Simulation summary

r2SCAN with spin-orbit coupling, by independent particles and with the shift to HSE06's gap run on Ga5As5H5I2BrCl2 (space group P3m1, no. 156), gap: HSE06, wavelength: 589, thickness: 500 finished: polarization anisotropy of the absorption onset with spin-orbit coupling = 1.77 eV, upper limit of solar power conversion efficiency (PCE) for a 500 nm film with SOC included = 16.7 %, IPA optical dielectric constant including spin-orbit interaction = 5.82
r2SCAN with spin-orbit coupling, by independent particles and with the shift to HSE06's gap run on Tc3GaAl2Si3 (space group Pmmn), gap: HSE06, wavelength: 1550, thickness: 500 finished: polarization anisotropy of the absorption onset with spin-orbit coupling = 0.17 eV, optical absorption coefficient at 1550 nm including spin-orbit coupling = 0 per μm, upper limit of solar power conversion efficiency (PCE) for a 500 nm film with SOC included = 17.6 %, IPA optical dielectric constant including spin-orbit interaction = 15.90
r2SCAN with spin-orbit coupling, by independent particles and with the shift to r2SCAN's gap run on Ca3Mg2Cu2Sb4 (space group P-3m1), gap: own, wavelength: 589, thickness: 500 finished: polarization anisotropy of the absorption onset with spin-orbit coupling = 0.54 eV, optical absorption coefficient at 589 nm including spin-orbit coupling = 23.27 per μm, upper limit of solar power conversion efficiency (PCE) for a 500 nm film with SOC included = 0.7 %, IPA optical dielectric constant including spin-orbit interaction = 11.88